Simulation summary

LDA gives NbVB8 (#12) a density of states within about 0.4 eV of the Fermi level of 0.300 states/eV per atom and an energy of mixing from VB4 and NbB4 in the Immm structure of 28.84 meV/atom.

LDA gives ZrNb2MoS8 (#156) a density of states within about 0.4 eV of the Fermi level of 0.465 states/eV per atom and a largest spin moment on one atom of 0.000 μB.

PBEsol predicts that Hf2V3NbN6 (#187) (in the Hf2Ta3NbN6 lattice) has a density of states within about 0.4 eV of the Fermi level of 0.467 states/eV per atom.

PBEsol predicts that FeMn4 (#87) (under an applied pressure of 8 GPa) has a density of states within about 0.4 eV of the Fermi level of 1.253 states/eV per atom, a highest zone-centre vibration of the computed cell of 300.3 cm⁻¹ and a largest spin moment on one atom of 1.084 μB.

r²SCAN+D3(BJ) gives TaNbSe (#129) a density of states within about 0.4 eV of the Fermi level of 0.537 states/eV per atom, a highest zone-centre vibration of the computed cell of 252.2 cm⁻¹ and an energy of mixing from Ta2Se and Nb2Se in the P4/nmm structure of -40.07 meV/atom.

PBEsol predicts that PbGeTe4 (#97) has a density of states within about 0.4 eV of the Fermi level of 0.272 states/eV per atom and a highest zone-centre vibration of the computed cell of 165.3 cm⁻¹.

r²SCAN+SOC predicts that HfNb3Ti2N6 (#156) (in the HfNb3V2N6 lattice) has a density of states within about 0.4 eV of the Fermi level of 0.326 states/eV per atom.

r²SCAN predicts that Ir6Zn3ZrAl2 (#71) (under biaxial strain of +1.5% in the (100) plane, other dimensions fixed) has a density of states within about 0.4 eV of the Fermi level of 0.226 states/eV per atom, an energy relative to the unstrained cell of 10.43 meV/atom and a mean in-plane stress, positive in tension of 7.516 GPa.

LDA (VWN) predicts that ordered Zr2Si0.5Ge0.5 (#97) has a density of states within about 0.4 eV of the Fermi level of 0.598 states/eV per atom.

r²SCAN+rVV10 gives ZnWSe4 (#15) a density of states within about 0.4 eV of the Fermi level of 0.231 states/eV per atom.

HISS predicts that Y4Hf3ZrPb4 (#12) has a density of states within about 0.4 eV of the Fermi level of 0.832 states/eV per atom.

r²SCAN+D3(BJ) gives ordered Ba3.5Ca0.5Cd (#1) a density of states within about 0.4 eV of the Fermi level of 1.165 states/eV per atom and an energy of mixing from Ca4Cd and Ba4Cd in the I4/m structure of 9.300 meV/atom.

BEEF-vdW predicts that Ba4Zn3AgGe4 (#121) has a density of states within about 0.4 eV of the Fermi level of 0.369 states/eV per atom.

HISS predicts that IrGa (#62) has a density of states within about 0.4 eV of the Fermi level of 0.436 states/eV per atom.

LAK gives permingeatite (Cu3SbSe4) a density of states within about 0.4 eV of the Fermi level of 0.292 states/eV per atom.

HISS+SOC predicts that Sn3Hg2PbS6 (#162) (remark: doubtful: it relaxed to a cell whose proportions differ from the given one's by over 8%) has a density of states within about 0.4 eV of the Fermi level of 0.210 states/eV per atom and an energy of mixing from SnHgS2 and SnPbS2 in the P-3m1 structure of 40.32 meV/atom.

r²SCAN+rVV10 gives Ca2CoNiN2 (#47) a density of states within about 0.4 eV of the Fermi level of 0.554 states/eV per atom.

vdW-DF-C09 gives LaLuScAg3 (#139) a density of states within about 0.4 eV of the Fermi level of 0.918 states/eV per atom.

LDA gives PtAu2Hg (#35) a density of states within about 0.4 eV of the Fermi level of 0.337 states/eV per atom.

PBEsol gives CdGaBiTe2Se2 (#5) a density of states within about 0.4 eV of the Fermi level of 0.285 states/eV per atom, a shear modulus (Hill average) of 11.02 GPa, a Young's modulus (Hill average) of 29.87 GPa, a highest zone-centre vibration of the computed cell of 189.2 cm⁻¹, a Poisson's ratio (Hill average) of 0.355 and a longitudinal speed of sound in a polycrystal of 2.653 km/s.

PBEsol gives TbTlSe2 (R-3m) a density of states within about 0.4 eV of the Fermi level of 1.398 states/eV per atom, a spin polarisation near the Fermi level of -98.27 % and a largest spin moment on one atom of 5.848 μB.

optB86b-vdW gives Fe4Pt4AlGa (#10) a density of states within about 0.4 eV of the Fermi level of 0.781 states/eV per atom, a spin polarisation near the Fermi level of -44.04 % and a largest spin moment on one atom of 2.601 μB.

LDA predicts that Pd3Sn4 (#12) has a density of states within about 0.4 eV of the Fermi level of 0.390 states/eV per atom.

WC gives germanium ditelluride (#164) a density of states within about 0.4 eV of the Fermi level of 0.606 states/eV per atom.

r²SCAN+D3(BJ) predicts that Nb2MoS6 (Cm) has a density of states within about 0.4 eV of the Fermi level of 0.333 states/eV per atom and a highest zone-centre vibration of the computed cell of 411.9 cm⁻¹.

vdW-DF-cx predicts that ordered Ta0.5Nb0.5Te (#189) has a density of states within about 0.4 eV of the Fermi level of 0.717 states/eV per atom.

optB88-vdW gives Hf4Sb3AsBi4 (#107) a density of states within about 0.4 eV of the Fermi level of 0.346 states/eV per atom and an energy of mixing from HfAsBi and HfSbBi in the P4/nmm structure of 18.43 meV/atom.

vdW-DF-cx predicts that Cu3Ge (P4/mmm) (on the lattice of Pd3Ge) has a density of states within about 0.4 eV of the Fermi level of 0.351 states/eV per atom.

PBEsol predicts that Ga3N2As (#156) (+1% biaxial strain parallel to (10-10)) has a density of states within about 0.4 eV of the Fermi level of 0.162 states/eV per atom, an energy relative to the unstrained cell of 1.579 meV/atom and a mean in-plane stress, positive in tension of 1.945 GPa.

PBEsol predicts that Hf2VMoGa2 (#115) has a density of states within about 0.4 eV of the Fermi level of 0.658 states/eV per atom and an energy of mixing from HfVGa and HfMoGa in the P4/nmm structure of -27.69 meV/atom.

TM predicts that Mn4Pd4BiSb3 (#215) (remark: doubtful) has a density of states within about 0.4 eV of the Fermi level of 0.291 states/eV per atom.

PBEsol gives Sr3FeO (#221) a density of states within about 0.4 eV of the Fermi level of 1.324 states/eV per atom, a spin polarisation near the Fermi level of -60.04 % and a largest spin moment on one atom of 2.946 μB.